Calculated properties

* tetragonal Ba₄H₄ICl₃ (space group #99): DD-r2SCANH with spin-orbit coupling calculated band gap 5.25 eV
* Yb2Pd2In (space group P4/mbm): PBEsol fully quasi-harmonic average linear thermal expansivity at 300 K using the PBEsol functional 16.1 ppm/°C, magnitude ratio of negative to positive mode contributions to the CTE at 300 K (PBEsol) 2 %
* orthorhombic K₃BaSbTe (space group #59): r2SCAN+rVV10, at 300 K with vibrations mean atomic volume at T = 300 K (r²SCAN, lattice vibrations included) 38.67 Å³/atom
* (H3O)GeCl3 (space group R3): r2SCAN+D4 atomic volume 20.6 Å³/atom
* orthorhombic BiSbTeS₂ (space group #62): r2SCAN+rVV10 net spin moment 0.00 μB per atom
* triclinic BaZnTiO₄ (space group #1): r2SCAN net spin moment 0.00 μB per atom
* rhombohedral HoCu₃S₃ (space group #148): r2SCAN+rVV10 ΔHf -1.03 eV per atom
* alpha-LiErO₂: r2SCAN ρ 6.99 g/cm3
* trigonal Ag₂PtBr₆ (space group #149): r2SCAN+rVV10 atomic volume 26.6 Å³/atom
* tetragonal Sr₂ScPd₇P₃ (space group #119): r2SCAN mean imaginary relative permittivity ε″ due to interband transitions in the 800–2500 nm range 30.6, volume-normalized absorption cross-section of a small spherical particle in water, averaged over λ = 700–1350 nm 6.5 μm² per μm³, volume-normalized absorption cross-section of a small spherical particle in water, averaged over λ = 400–700 nm 20.7 μm² per μm³
* Sr2GaH7 (space group P42/m): HSE06 calculated band gap 2.95 eV
* hexagonal Re₃Al (space group #194): r2SCAN calculated band gap 0.00 eV
* hexagonal K₂ZnSbCl (space group #194): HSE06 ΔHf -1.12 eV per atom
* tetragonal LaRu₂P₂ (space group #139): anisotropic Eliashberg theory in PBEsol Tc obtained by solving the anisotropic Eliashberg equations 4.1 K; vs lab value: superconducting temperature 4.4 K (single crystal, onset, electrical resistivity)
* Ti2CN (space group I41/amd): r2SCAN atomic volume 9.8 Å³/atom
* D019 ZrNi₃ (space group #194): r2SCAN ΔHf -0.44 eV per atom